Relaxed structures from a DFT study of these cases:
- a 2-atom Re cluster on α-cristobalite SiO2(101) with 4.9 F per nm²
- a single Re adatom on α-cristobalite SiO2(101) with 4.9 F per nm²
- a 3-atom Re cluster on α-cristobalite SiO2(101) with 4.9 F per nm²
- a 4-atom Re cluster on α-cristobalite SiO2(101) with 4.9 F per nm²
- a 5-atom Re cluster on α-cristobalite SiO2(101) with 4.9 F per nm²
- a 6-atom Re cluster on α-cristobalite SiO2(101) with 4.9 F per nm²

They can include metastable forms and reference structures, such as a clean host or a free molecule. Learned potentials proposed many of the starting structures, and made any amorphous part.

A slab (F8H8O56Re2Si32, net moment 2 μB), relaxed in rev-vdW-DF2 with the first 40 atoms held:
106
Lattice="12.8567 0 0 -2.0524 12.6918 0 0 0 26.7" pbc="T T F"
H 7.08 2.814 2
H 3.353 5.987 2
H -0.375 9.16 2
H 8.755 12.333 2
H 1.73 0.184 2.474
H 10.859 3.357 2.474
H 7.132 6.53 2.474
H 3.405 9.703 2.474
O 5.86 1.102 3.332
O 2.133 4.275 3.332
O 11.262 7.448 3.332
O 7.535 10.621 3.332
Si 6.589 2.542 3.355
Si 2.862 5.715 3.355
Si -0.866 8.888 3.355
Si 8.264 12.061 3.355
Si 2.254 0.294 3.843
O 9.267 0.518 3.774
Si 11.383 3.467 3.843
O 5.539 3.691 3.774
Si 7.656 6.64 3.843
O 1.812 6.864 3.774
Si 3.929 9.813 3.843
O 10.941 10.037 3.774
O 0 2.816 3.898
O 9.129 5.989 3.898
O 5.402 9.162 3.898
O 1.675 12.335 3.898
Si 5.232 0.017 4.345
O 2.383 1.84 4.29
Si 1.505 3.19 4.345
O 11.512 5.013 4.29
Si 10.634 6.363 4.345
O 7.785 8.186 4.29
Si 6.907 9.536 4.345
O 4.058 11.359 4.29
O 7.806 2.578 4.414
O 4.078 5.75 4.414
O 0.351 8.923 4.414
O 9.48 12.096 4.414
Si 9.106 1.715 4.862
O 10.416 2.673 4.89
Si 5.373 4.887 4.866
O 6.68 5.853 4.891
Si 1.651 8.062 4.859
O 2.951 9.035 4.884
Si 10.787 11.237 4.857
O -0.765 12.2 4.896
O 5.284 0.642 5.849
O 10.675 6.983 5.849
O 6.914 10.216 5.821
O 1.478 3.825 5.855
O 5.149 4.262 6.347
O 8.915 1.092 6.35
O 1.472 7.475 6.362
O 10.659 10.609 6.36
O 9.08 5.332 7.143
Si 4.749 0.313 7.343
Si 9.883 6.748 7.255
O 3.985 7.274 7.255
O 2.022 11.518 7.306
O 0.207 2.157 7.42
Si 0.984 3.605 7.399
O 8.874 8.041 7.429
Si 6.592 10.045 7.394
Si 2.439 7.547 7.678
O 6.191 8.518 7.721
Si 9.554 1.329 7.832
O 3.644 1.407 7.784
Si 5.801 4.356 7.837
Si -1.551 10.754 7.84
O 5.442 11.091 7.842
O 11.004 0.605 7.941
O 7.245 3.614 7.877
O 0.095 4.842 7.969
O -0.074 10.041 7.996
O 9.75 2.914 8.138
Si 8.729 4.174 8.225
O 6.039 5.912 8.261
Si 5.258 7.327 8.257
O 2.366 9.065 8.293
O 7.941 10.348 8.272
O -1.502 12.302 8.299
O 5.946 0.407 8.434
Si 12.514 0.984 8.383
O 2.255 3.504 8.399
Si 1.494 10.409 8.36
O 10.761 6.738 8.579
Si 8.928 9.114 8.644
O 2.094 6.384 8.735
Si 3.523 2.637 8.847
O 10.452 9.737 8.829
O 8.554 0.638 8.909
O 4.836 3.582 8.877
Si 5.237 12.324 8.886
Si 0.544 5.952 9.162
Re -0.78 7.922 9.447
F 8.764 4.752 9.7
F 4.808 7.66 9.743
F 1.554 11.034 9.815
F 12.564 1.458 9.894
F 8.534 8.484 10.039
F 3.317 2.05 10.3
F 5.045 11.755 10.349
F 0.74 5.048 10.489
Re -0.272 7.831 11.507

A slab (F8H8O56Re3Si32, net moment 1 μB), relaxed in r2SCAN+rVV10 with the first 40 atoms held:
107
Lattice="12.8567 0 0 -2.0524 12.6918 0 0 0 26.7" pbc="T T F"
H 7.08 2.814 2
H 3.353 5.987 2
H -0.375 9.16 2
H 8.755 12.333 2
H 1.73 0.184 2.474
H 10.859 3.357 2.474
H 7.132 6.53 2.474
H 3.405 9.703 2.474
O 5.86 1.102 3.332
O 2.133 4.275 3.332
O 11.262 7.448 3.332
O 7.535 10.621 3.332
Si 6.589 2.542 3.355
Si 2.862 5.715 3.355
Si -0.866 8.888 3.355
Si 8.264 12.061 3.355
Si 2.254 0.294 3.843
O 9.267 0.518 3.774
Si 11.383 3.467 3.843
O 5.539 3.691 3.774
Si 7.656 6.64 3.843
O 1.812 6.864 3.774
Si 3.929 9.813 3.843
O 10.941 10.037 3.774
O 0 2.816 3.898
O 9.129 5.989 3.898
O 5.402 9.162 3.898
O 1.675 12.335 3.898
Si 5.232 0.017 4.345
O 2.383 1.84 4.29
Si 1.505 3.19 4.345
O 11.512 5.013 4.29
Si 10.634 6.363 4.345
O 7.785 8.186 4.29
Si 6.907 9.536 4.345
O 4.058 11.359 4.29
O 7.806 2.578 4.414
O 4.078 5.75 4.414
O 0.351 8.923 4.414
O 9.48 12.096 4.414
Si 9.104 1.719 4.846
Si 5.376 4.891 4.846
Si 1.648 8.062 4.848
Si 10.779 11.24 4.84
O 10.408 2.673 4.866
O 6.679 5.847 4.865
O 2.951 9.021 4.865
O -0.772 12.192 4.866
O 5.261 0.642 5.835
O 1.539 3.823 5.83
O 10.658 6.995 5.832
O 6.944 10.158 5.839
O 8.904 1.125 6.333
O 5.177 4.296 6.331
O 1.449 7.465 6.331
O 10.573 10.654 6.326
Si 4.721 0.389 7.332
O 0.242 2.124 7.319
Si 0.98 3.562 7.322
O 9.359 5.278 7.308
Si 10.114 6.707 7.323
O 5.611 8.456 7.299
Si 6.368 9.881 7.321
O 1.931 11.643 7.361
O 3.676 1.546 7.735
O -0.065 4.718 7.722
O 9.064 7.863 7.743
O 5.34 11.054 7.729
Si 9.521 1.279 7.821
Si 5.788 4.455 7.82
Si 2.054 7.603 7.827
O -0.195 10.162 7.85
Si -1.668 10.821 7.81
O 10.993 0.622 7.881
O 7.255 3.786 7.891
O 3.526 6.946 7.894
O 9.658 2.832 8.237
O 5.942 6.012 8.221
O 2.217 9.171 8.209
O -1.508 12.37 8.229
Si 12.497 1.008 8.309
Si 8.763 4.165 8.307
Si 5.032 7.335 8.301
Si 1.311 10.486 8.285
O 5.944 0.433 8.382
O 2.197 3.596 8.381
O 11.321 6.743 8.383
O 7.564 9.886 8.409
O 8.548 0.496 8.837
Si 3.5 2.752 8.798
O 4.801 3.696 8.839
Si -0.231 5.903 8.818
O 1.079 6.831 8.836
Si 8.906 9.084 8.778
O 10.175 10.063 8.803
Si 5.186 12.259 8.795
F 12.528 1.567 9.775
F 8.799 4.741 9.769
F 5.087 7.909 9.763
F 1.372 11.076 9.787
F 3.293 2.152 10.23
F -0.437 5.252 10.223
F 4.96 11.665 10.227
F 8.781 8.525 10.256
Re 0.309 9.693 11.408
Re 11.192 8.651 11.61
Re -0.092 7.945 12.963

A slab (F8H8O56Re3Si32, net moment 1 μB), relaxed in r2SCAN+rVV10 with the first 40 atoms held:
107
Lattice="12.8567 0 0 -2.0524 12.6918 0 0 0 26.7" pbc="T T F"
H 7.08 2.814 2
H 3.353 5.987 2
H -0.375 9.16 2
H 8.755 12.333 2
H 1.73 0.184 2.474
H 10.859 3.357 2.474
H 7.132 6.53 2.474
H 3.405 9.703 2.474
O 5.86 1.102 3.332
O 2.133 4.275 3.332
O 11.262 7.448 3.332
O 7.535 10.621 3.332
Si 6.589 2.542 3.355
Si 2.862 5.715 3.355
Si -0.866 8.888 3.355
Si 8.264 12.061 3.355
Si 2.254 0.294 3.843
O 9.267 0.518 3.774
Si 11.383 3.467 3.843
O 5.539 3.691 3.774
Si 7.656 6.64 3.843
O 1.812 6.864 3.774
Si 3.929 9.813 3.843
O 10.941 10.037 3.774
O 0 2.816 3.898
O 9.129 5.989 3.898
O 5.402 9.162 3.898
O 1.675 12.335 3.898
Si 5.232 0.017 4.345
O 2.383 1.84 4.29
Si 1.505 3.19 4.345
O 11.512 5.013 4.29
Si 10.634 6.363 4.345
O 7.785 8.186 4.29
Si 6.907 9.536 4.345
O 4.058 11.359 4.29
O 7.806 2.578 4.414
O 4.078 5.75 4.414
O 0.351 8.923 4.414
O 9.48 12.096 4.414
Si 9.104 1.718 4.846
Si 5.377 4.892 4.846
Si 1.649 8.065 4.843
Si 10.777 11.237 4.848
O 10.407 2.673 4.865
O 6.68 5.846 4.865
O 2.951 9.022 4.866
O -0.773 12.191 4.864
O 5.274 0.655 5.83
O 1.523 3.816 5.837
O 10.662 6.996 5.83
O 6.933 10.167 5.831
O 8.904 1.124 6.332
O 5.177 4.297 6.331
O 1.446 7.47 6.328
O 10.576 10.649 6.333
Si 4.725 0.371 7.316
O 0.25 2.091 7.331
Si 0.98 3.532 7.332
O 9.384 5.259 7.302
Si 10.106 6.706 7.316
O 5.647 8.443 7.31
Si 6.387 9.88 7.321
O 1.943 11.617 7.299
O 3.665 1.51 7.733
O 9.045 7.843 7.732
O 5.334 11.033 7.736
Si 9.518 1.267 7.822
Si 5.793 4.443 7.82
O -0.068 4.678 7.768
Si 2.066 7.601 7.815
O -0.184 10.145 7.836
Si -1.676 10.782 7.831
O 10.987 0.606 7.889
O 7.263 3.781 7.884
O 3.537 6.948 7.877
O 9.66 2.817 8.248
O 5.935 5.993 8.247
O 2.213 9.162 8.233
Si 1.32 10.487 8.247
O -1.524 12.335 8.249
Si 12.493 0.977 8.32
Si 8.772 4.156 8.302
Si 5.043 7.329 8.303
O 5.929 0.403 8.386
O 2.206 3.574 8.381
O 11.327 6.749 8.368
O 7.598 9.92 8.38
O 8.535 0.489 8.833
Si 3.507 2.722 8.791
O 4.813 3.658 8.829
Si -0.23 5.91 8.803
O 1.09 6.827 8.826
Si 8.892 9.051 8.798
O 10.198 9.982 8.81
Si 5.181 12.241 8.796
F 1.425 11.107 9.741
F 12.525 1.547 9.785
F 8.81 4.736 9.762
F 5.066 7.905 9.764
F 3.3 2.124 10.225
F 8.637 8.452 10.219
F 4.962 11.658 10.232
F -0.444 5.354 10.256
Re 0.014 10.288 11.388
Re -0.928 8.354 12.051
Re 10.901 10.154 12.704

A slab (F8H8O56Re3Si32, net moment 1 μB), relaxed in r2SCAN+rVV10 with the first 40 atoms held:
107
Lattice="12.8567 0 0 -2.0524 12.6918 0 0 0 26.7" pbc="T T F"
H 7.08 2.814 2
H 3.353 5.987 2
H -0.375 9.16 2
H 8.755 12.333 2
H 1.73 0.184 2.474
H 10.859 3.357 2.474
H 7.132 6.53 2.474
H 3.405 9.703 2.474
O 5.86 1.102 3.332
O 2.133 4.275 3.332
O 11.262 7.448 3.332
O 7.535 10.621 3.332
Si 6.589 2.542 3.355
Si 2.862 5.715 3.355
Si -0.866 8.888 3.355
Si 8.264 12.061 3.355
Si 2.254 0.294 3.843
O 9.267 0.518 3.774
Si 11.383 3.467 3.843
O 5.539 3.691 3.774
Si 7.656 6.64 3.843
O 1.812 6.864 3.774
Si 3.929 9.813 3.843
O 10.941 10.037 3.774
O 0 2.816 3.898
O 9.129 5.989 3.898
O 5.402 9.162 3.898
O 1.675 12.335 3.898
Si 5.232 0.017 4.345
O 2.383 1.84 4.29
Si 1.505 3.19 4.345
O 11.512 5.013 4.29
Si 10.634 6.363 4.345
O 7.785 8.186 4.29
Si 6.907 9.536 4.345
O 4.058 11.359 4.29
O 7.806 2.578 4.414
O 4.078 5.75 4.414
O 0.351 8.923 4.414
O 9.48 12.096 4.414
Si 9.102 1.716 4.849
Si 5.379 4.896 4.836
Si 1.649 8.065 4.846
Si 10.778 11.238 4.846
O 10.406 2.673 4.866
O 6.682 5.848 4.866
O 2.953 9.019 4.865
O -0.775 12.192 4.865
O 5.245 0.648 5.835
O 1.545 3.808 5.843
O 10.654 6.972 5.842
O 6.952 10.172 5.828
O 8.897 1.121 6.333
O 5.176 4.304 6.318
O 1.449 7.471 6.333
O 10.577 10.641 6.33
Si 4.71 0.35 7.328
O 0.189 2.097 7.269
Si 0.95 3.52 7.315
Si 10.111 6.716 7.34
O 5.628 8.464 7.277
Si 6.375 9.898 7.309
O 1.891 11.619 7.307
O 9.371 5.279 7.381
O -0.075 4.694 7.724
O 9.07 7.877 7.74
O 5.329 11.052 7.705
Si 9.495 1.248 7.832
O 3.669 1.51 7.771
Si 5.779 4.486 7.804
Si 2.059 7.62 7.824
Si -1.678 10.797 7.823
O 10.968 0.591 7.894
O 7.24 3.806 7.879
O 3.533 6.966 7.89
O -0.212 10.128 7.903
O 9.649 2.81 8.234
O 5.95 6.036 8.214
O 2.19 9.173 8.247
O -1.524 12.355 8.228
Si 12.474 0.986 8.29
Si 8.749 4.13 8.318
Si 5.041 7.361 8.291
Si 1.297 10.508 8.312
O 5.918 0.375 8.383
O 2.127 3.502 8.426
O 11.336 6.763 8.388
O 7.577 9.916 8.385
O 8.529 0.459 8.837
Si 3.498 2.748 8.778
O 4.729 3.765 8.784
Si -0.224 5.898 8.794
O 1.085 6.828 8.831
Si 8.89 9.084 8.8
O 10.183 10.039 8.834
Si 5.166 12.224 8.815
F 12.538 1.583 9.743
F 5.092 7.942 9.749
F 8.793 4.7 9.817
F 1.339 11.091 9.771
F -0.439 5.3 10.225
F 8.693 8.489 10.236
F 4.962 11.548 10.209
F 3.4 2.213 10.284
Re 7.535 3.19 11.455
Re 5.535 2.171 11.589
Re 7.42 1.501 12.846

A slab (F8H8O56Re3Si32, net moment 3 μB), relaxed in r2SCAN+rVV10 with the first 40 atoms held:
107
Lattice="12.8567 0 0 -2.0524 12.6918 0 0 0 26.7" pbc="T T F"
H 7.08 2.814 2
H 3.353 5.987 2
H -0.375 9.16 2
H 8.755 12.333 2
H 1.73 0.184 2.474
H 10.859 3.357 2.474
H 7.132 6.53 2.474
H 3.405 9.703 2.474
O 5.86 1.102 3.332
O 2.133 4.275 3.332
O 11.262 7.448 3.332
O 7.535 10.621 3.332
Si 6.589 2.542 3.355
Si 2.862 5.715 3.355
Si -0.866 8.888 3.355
Si 8.264 12.061 3.355
Si 2.254 0.294 3.843
O 9.267 0.518 3.774
Si 11.383 3.467 3.843
O 5.539 3.691 3.774
Si 7.656 6.64 3.843
O 1.812 6.864 3.774
Si 3.929 9.813 3.843
O 10.941 10.037 3.774
O 0 2.816 3.898
O 9.129 5.989 3.898
O 5.402 9.162 3.898
O 1.675 12.335 3.898
Si 5.232 0.017 4.345
O 2.383 1.84 4.29
Si 1.505 3.19 4.345
O 11.512 5.013 4.29
Si 10.634 6.363 4.345
O 7.785 8.186 4.29
Si 6.907 9.536 4.345
O 4.058 11.359 4.29
O 7.806 2.578 4.414
O 4.078 5.75 4.414
O 0.351 8.923 4.414
O 9.48 12.096 4.414
Si 9.106 1.722 4.84
Si 5.377 4.891 4.847
Si 1.649 8.064 4.846
Si 10.779 11.238 4.843
O 10.409 2.675 4.865
O 6.679 5.848 4.866
O 2.953 9.02 4.866
O -0.775 12.194 4.866
O 5.273 0.655 5.83
O 1.52 3.781 5.849
O 10.672 7.003 5.83
O 6.904 10.164 5.841
O 8.915 1.127 6.323
O 5.183 4.291 6.331
O 1.454 7.461 6.328
O 10.58 10.632 6.32
Si 4.711 0.338 7.307
O 9.434 5.216 7.258
Si 10.136 6.668 7.314
O 5.673 8.404 7.323
Si 6.41 9.84 7.346
O 1.947 11.583 7.255
O 0.296 2.063 7.429
Si 1.012 3.508 7.357
O 3.657 1.475 7.746
O 11.009 0.602 7.841
Si 9.543 1.271 7.807
O 7.297 3.768 7.849
Si 5.817 4.413 7.815
O -0.037 4.657 7.775
Si 2.082 7.596 7.812
O 9.044 7.759 7.777
O -0.148 10.093 7.817
Si -1.628 10.734 7.798
O 3.548 6.923 7.865
O 5.361 10.962 7.859
O 9.703 2.813 8.249
O 2.248 9.149 8.231
O -1.498 12.281 8.245
Si 12.503 0.906 8.344
Si 8.802 4.142 8.278
O 5.942 5.958 8.263
Si 5.05 7.294 8.311
Si 1.346 10.479 8.263
O 5.913 0.348 8.382
O 2.259 3.585 8.378
O 11.351 6.72 8.373
O 7.663 9.859 8.355
O 8.508 0.53 8.783
Si 3.534 2.697 8.799
O 4.865 3.598 8.824
Si -0.201 5.885 8.81
O 1.099 6.83 8.83
Si 8.952 9.015 8.787
O 10.302 9.868 8.776
Si 5.192 12.251 8.804
F 8.824 4.76 9.724
F 1.37 11.078 9.716
F 12.535 1.457 9.848
F 5.062 7.87 9.773
F 3.309 2.124 10.239
F -0.413 5.328 10.258
F 8.807 8.439 10.262
F 4.975 11.836 10.334
Re 9.253 12.541 11.39
Re 7.108 11.764 11.602
Re 8.828 10.4 12.002

A slab (F8H8O56Re3Si32, net moment 1 μB), relaxed in r2SCAN+rVV10 with the first 40 atoms held:
107
Lattice="12.8567 0 0 -2.0524 12.6918 0 0 0 26.7" pbc="T T F"
H 7.08 2.814 2
H 3.353 5.987 2
H -0.375 9.16 2
H 8.755 12.333 2
H 1.73 0.184 2.474
H 10.859 3.357 2.474
H 7.132 6.53 2.474
H 3.405 9.703 2.474
O 5.86 1.102 3.332
O 2.133 4.275 3.332
O 11.262 7.448 3.332
O 7.535 10.621 3.332
Si 6.589 2.542 3.355
Si 2.862 5.715 3.355
Si -0.866 8.888 3.355
Si 8.264 12.061 3.355
Si 2.254 0.294 3.843
O 9.267 0.518 3.774
Si 11.383 3.467 3.843
O 5.539 3.691 3.774
Si 7.656 6.64 3.843
O 1.812 6.864 3.774
Si 3.929 9.813 3.843
O 10.941 10.037 3.774
O 0 2.816 3.898
O 9.129 5.989 3.898
O 5.402 9.162 3.898
O 1.675 12.335 3.898
Si 5.232 0.017 4.345
O 2.383 1.84 4.29
Si 1.505 3.19 4.345
O 11.512 5.013 4.29
Si 10.634 6.363 4.345
O 7.785 8.186 4.29
Si 6.907 9.536 4.345
O 4.058 11.359 4.29
O 7.806 2.578 4.414
O 4.078 5.75 4.414
O 0.351 8.923 4.414
O 9.48 12.096 4.414
Si 9.103 1.719 4.845
Si 5.375 4.892 4.845
Si 1.649 8.064 4.849
Si 10.782 11.24 4.842
O 10.407 2.674 4.866
O 6.68 5.846 4.866
O 2.954 9.018 4.864
O -0.774 12.197 4.864
O 5.255 0.639 5.837
O 1.54 3.82 5.832
O 10.654 6.989 5.837
O 6.939 10.149 5.844
O 8.897 1.125 6.329
O 5.168 4.294 6.327
O 1.44 7.478 6.335
O 10.599 10.647 6.327
Si 4.675 0.35 7.315
O 0.185 2.121 7.277
Si 0.952 3.544 7.308
O 9.306 5.274 7.281
Si 10.085 6.69 7.315
O 5.571 8.439 7.272
Si 6.329 9.864 7.311
O 1.877 11.608 7.289
O 3.635 1.515 7.721
O -0.087 4.708 7.703
O 9.053 7.863 7.74
O 5.308 11.041 7.714
Si 9.484 1.278 7.828
Si 5.75 4.446 7.827
Si 2.02 7.621 7.84
Si -1.681 10.832 7.828
O 10.954 0.618 7.917
O 7.217 3.78 7.924
O 3.486 6.95 7.924
O -0.23 10.15 7.963
O 9.623 2.833 8.244
O 5.898 6.003 8.236
O -1.533 12.387 8.225
Si 12.466 1.018 8.299
Si 8.731 4.168 8.304
Si 4.999 7.335 8.3
O 2.168 9.173 8.26
Si 1.293 10.519 8.335
O 5.878 0.382 8.392
O 2.146 3.55 8.392
O 11.269 6.693 8.401
O 7.505 9.849 8.424
O 8.488 0.5 8.823
Si 3.463 2.714 8.79
O 4.751 3.677 8.825
Si -0.258 5.881 8.806
O 1.033 6.831 8.829
Si 8.877 9.093 8.756
O 10.104 10.11 8.79
Si 5.141 12.238 8.79
F 12.526 1.607 9.754
F 8.8 4.772 9.755
F 5.086 7.932 9.752
F 1.413 11.153 9.766
F 3.273 2.119 10.227
F -0.438 5.204 10.212
F 8.751 8.509 10.249
F 4.957 11.633 10.222
Re 10.733 8.401 11.6
Re -0.009 7.654 12.389
Re -0.581 9.755 12.501

A slab (F8H8O56Re3Si32, net moment 1 μB), relaxed in r2SCAN+rVV10 with the first 40 atoms held:
107
Lattice="12.8567 0 0 -2.0524 12.6918 0 0 0 26.7" pbc="T T F"
H 7.08 2.814 2
H 3.353 5.987 2
H -0.375 9.16 2
H 8.755 12.333 2
H 1.73 0.184 2.474
H 10.859 3.357 2.474
H 7.132 6.53 2.474
H 3.405 9.703 2.474
O 5.86 1.102 3.332
O 2.133 4.275 3.332
O 11.262 7.448 3.332
O 7.535 10.621 3.332
Si 6.589 2.542 3.355
Si 2.862 5.715 3.355
Si -0.866 8.888 3.355
Si 8.264 12.061 3.355
Si 2.254 0.294 3.843
O 9.267 0.518 3.774
Si 11.383 3.467 3.843
O 5.539 3.691 3.774
Si 7.656 6.64 3.843
O 1.812 6.864 3.774
Si 3.929 9.813 3.843
O 10.941 10.037 3.774
O 0 2.816 3.898
O 9.129 5.989 3.898
O 5.402 9.162 3.898
O 1.675 12.335 3.898
Si 5.232 0.017 4.345
O 2.383 1.84 4.29
Si 1.505 3.19 4.345
O 11.512 5.013 4.29
Si 10.634 6.363 4.345
O 7.785 8.186 4.29
Si 6.907 9.536 4.345
O 4.058 11.359 4.29
O 7.806 2.578 4.414
O 4.078 5.75 4.414
O 0.351 8.923 4.414
O 9.48 12.096 4.414
Si 9.104 1.719 4.846
Si 5.376 4.892 4.846
Si 1.648 8.063 4.848
Si 10.779 11.241 4.839
O 10.407 2.673 4.866
O 6.679 5.847 4.865
O 2.952 9.02 4.865
O -0.772 12.192 4.865
O 5.262 0.639 5.836
O 1.542 3.822 5.831
O 10.656 6.994 5.833
O 6.944 10.153 5.842
O 8.902 1.125 6.332
O 5.174 4.296 6.33
O 1.447 7.467 6.332
O 10.571 10.654 6.323
Si 4.715 0.371 7.329
O 0.232 2.113 7.301
Si 0.975 3.55 7.317
O 9.353 5.263 7.292
Si 10.109 6.691 7.32
O 5.605 8.438 7.284
Si 6.36 9.865 7.318
O 1.931 11.622 7.345
O 3.665 1.523 7.736
O -0.069 4.704 7.718
O 9.056 7.844 7.75
O 5.332 11.034 7.732
Si 9.514 1.271 7.823
Si 5.78 4.445 7.822
Si 2.045 7.597 7.831
O -0.199 10.159 7.849
Si -1.67 10.82 7.807
O 10.986 0.615 7.89
O 7.247 3.778 7.897
O 3.517 6.938 7.901
O 9.648 2.823 8.249
O 5.929 6 8.237
O 2.21 9.161 8.226
O -1.513 12.367 8.233
Si 12.492 1.005 8.303
Si 8.757 4.159 8.303
Si 5.024 7.327 8.299
Si 1.307 10.48 8.289
O 5.933 0.413 8.386
O 2.185 3.573 8.385
O 11.31 6.72 8.385
O 7.549 9.86 8.417
O 8.537 0.483 8.832
Si 3.492 2.731 8.797
O 4.791 3.677 8.833
Si -0.238 5.887 8.817
O 1.069 6.819 8.834
Si 8.902 9.074 8.772
O 10.163 10.061 8.791
Si 5.178 12.242 8.794
F 12.533 1.579 9.764
F 8.798 4.752 9.758
F 5.084 7.92 9.754
F 1.379 11.099 9.779
F 3.293 2.134 10.231
F -0.439 5.231 10.22
F 4.961 11.65 10.229
F 8.806 8.53 10.265
Re 0.281 9.707 11.389
Re 11.135 8.702 11.515
Re -0.183 7.904 12.858

A slab (F8H8O56Re3Si32, net moment 1 μB), relaxed in r2SCAN+rVV10 with the first 40 atoms held:
107
Lattice="12.8567 0 0 -2.0524 12.6918 0 0 0 26.7" pbc="T T F"
H 7.08 2.814 2
H 3.353 5.987 2
H -0.375 9.16 2
H 8.755 12.333 2
H 1.73 0.184 2.474
H 10.859 3.357 2.474
H 7.132 6.53 2.474
H 3.405 9.703 2.474
O 5.86 1.102 3.332
O 2.133 4.275 3.332
O 11.262 7.448 3.332
O 7.535 10.621 3.332
Si 6.589 2.542 3.355
Si 2.862 5.715 3.355
Si -0.866 8.888 3.355
Si 8.264 12.061 3.355
Si 2.254 0.294 3.843
O 9.267 0.518 3.774
Si 11.383 3.467 3.843
O 5.539 3.691 3.774
Si 7.656 6.64 3.843
O 1.812 6.864 3.774
Si 3.929 9.813 3.843
O 10.941 10.037 3.774
O 0 2.816 3.898
O 9.129 5.989 3.898
O 5.402 9.162 3.898
O 1.675 12.335 3.898
Si 5.232 0.017 4.345
O 2.383 1.84 4.29
Si 1.505 3.19 4.345
O 11.512 5.013 4.29
Si 10.634 6.363 4.345
O 7.785 8.186 4.29
Si 6.907 9.536 4.345
O 4.058 11.359 4.29
O 7.806 2.578 4.414
O 4.078 5.75 4.414
O 0.351 8.923 4.414
O 9.48 12.096 4.414
Si 9.103 1.716 4.85
Si 5.378 4.896 4.836
Si 1.649 8.065 4.846
Si 10.778 11.237 4.846
O 10.406 2.674 4.865
O 6.682 5.848 4.865
O 2.953 9.019 4.865
O -0.775 12.193 4.865
O 5.25 0.65 5.834
O 1.544 3.805 5.844
O 10.656 6.977 5.84
O 6.948 10.169 5.829
O 8.9 1.123 6.334
O 5.171 4.304 6.317
O 1.449 7.471 6.333
O 10.577 10.639 6.329
Si 4.71 0.345 7.323
O 0.196 2.096 7.284
Si 0.957 3.519 7.32
Si 10.116 6.716 7.337
O 5.64 8.458 7.297
Si 6.38 9.896 7.315
O 1.901 11.609 7.295
O 9.382 5.276 7.373
O -0.067 4.693 7.73
O 9.07 7.871 7.742
O 5.333 11.048 7.711
Si 9.498 1.25 7.834
O 3.66 1.496 7.767
Si 5.784 4.474 7.799
Si 2.064 7.618 7.822
Si -1.673 10.792 7.821
O 10.971 0.591 7.899
O 7.249 3.801 7.857
O 3.537 6.963 7.884
O -0.206 10.125 7.896
O 9.655 2.812 8.238
O 5.948 6.021 8.222
O 2.197 9.169 8.248
O -1.523 12.348 8.229
Si 12.478 0.981 8.297
Si 8.753 4.132 8.309
Si 5.044 7.35 8.299
Si 1.304 10.504 8.304
O 5.915 0.373 8.383
O 2.141 3.506 8.425
O 11.342 6.764 8.385
O 7.59 9.923 8.383
O 8.528 0.464 8.835
Si 3.503 2.735 8.777
O 4.751 3.731 8.78
Si -0.22 5.9 8.795
O 1.091 6.828 8.833
Si 8.896 9.082 8.8
O 10.195 10.028 8.834
Si 5.167 12.226 8.816
F 12.542 1.567 9.754
F 8.778 4.716 9.804
F 5.084 7.919 9.761
F 1.345 11.096 9.76
F -0.437 5.307 10.228
F 8.692 8.491 10.236
F 4.964 11.555 10.212
F 3.411 2.2 10.279
Re 7.58 3.197 11.435
Re 5.625 2.176 11.588
Re 7.489 1.502 12.877

A slab (F8H8O56Re3Si32, net moment 1 μB), relaxed in r2SCAN+rVV10 with the first 40 atoms held:
107
Lattice="12.8567 0 0 -2.0524 12.6918 0 0 0 26.7" pbc="T T F"
H 7.08 2.814 2
H 3.353 5.987 2
H -0.375 9.16 2
H 8.755 12.333 2
H 1.73 0.184 2.474
H 10.859 3.357 2.474
H 7.132 6.53 2.474
H 3.405 9.703 2.474
O 5.86 1.102 3.332
O 2.133 4.275 3.332
O 11.262 7.448 3.332
O 7.535 10.621 3.332
Si 6.589 2.542 3.355
Si 2.862 5.715 3.355
Si -0.866 8.888 3.355
Si 8.264 12.061 3.355
Si 2.254 0.294 3.843
O 9.267 0.518 3.774
Si 11.383 3.467 3.843
O 5.539 3.691 3.774
Si 7.656 6.64 3.843
O 1.812 6.864 3.774
Si 3.929 9.813 3.843
O 10.941 10.037 3.774
O 0 2.816 3.898
O 9.129 5.989 3.898
O 5.402 9.162 3.898
O 1.675 12.335 3.898
Si 5.232 0.017 4.345
O 2.383 1.84 4.29
Si 1.505 3.19 4.345
O 11.512 5.013 4.29
Si 10.634 6.363 4.345
O 7.785 8.186 4.29
Si 6.907 9.536 4.345
O 4.058 11.359 4.29
O 7.806 2.578 4.414
O 4.078 5.75 4.414
O 0.351 8.923 4.414
O 9.48 12.096 4.414
Si 9.104 1.72 4.845
Si 1.633 8.054 4.812
O 2.95 8.988 4.849
O 10.409 2.675 4.867
Si 5.378 4.899 4.864
O 6.689 5.844 4.861
Si 10.79 11.236 4.862
O -0.779 12.21 4.859
O 5.248 0.615 5.844
O 1.538 3.843 5.828
O 10.679 7.023 5.82
O 6.921 10.182 5.829
O 1.332 7.285 6.211
O 8.907 1.145 6.34
O 5.206 4.409 6.396
O 10.724 10.652 6.372
Si 1.019 3.676 7.341
Si 10.155 6.878 7.333
Si 6.373 9.996 7.339
Si 4.714 0.495 7.363
O 0.195 2.3 7.428
O 5.616 8.587 7.438
O 9.426 5.452 7.465
Si 2.131 7.698 7.533
O 2.198 9.288 7.541
O 3.559 6.992 7.583
O 1.851 11.829 7.602
O 3.738 1.749 7.655
O 0.048 4.918 7.735
O 9.15 8.075 7.701
O 5.374 11.213 7.724
Si 9.53 1.378 7.815
O 11 0.723 7.897
Si 5.781 4.655 7.901
Si -1.558 10.906 7.882
O 7.267 4.019 7.978
O 9.656 2.948 8.164
O -0.114 10.269 8.181
O -1.473 12.497 8.172
Si 12.5 1.094 8.34
O 5.971 0.602 8.38
O 2.232 3.738 8.399
Si 8.794 4.289 8.378
O 5.858 6.194 8.379
O 11.421 6.981 8.354
Si 4.876 7.514 8.443
O 7.618 10.089 8.372
Si 1.506 10.467 8.446
Si 3.543 2.878 8.785
Si -0.147 6.131 8.753
O 1.195 7.114 8.807
Si 8.935 9.261 8.78
Si 5.2 12.412 8.786
O 8.564 0.645 8.874
O 4.82 3.837 8.911
O 10.22 10.218 8.874
F 12.522 1.567 9.841
F 8.909 4.729 9.884
F 3.301 2.196 10.179
F -0.244 5.658 10.249
F 8.697 8.622 10.196
F 4.963 11.84 10.24
Re 2.14 7.987 10.605
Re 4.34 8.422 10.693
Re 2.432 10.197 10.726
F 5.474 8.225 12.146
F 2.22 11.361 12.156
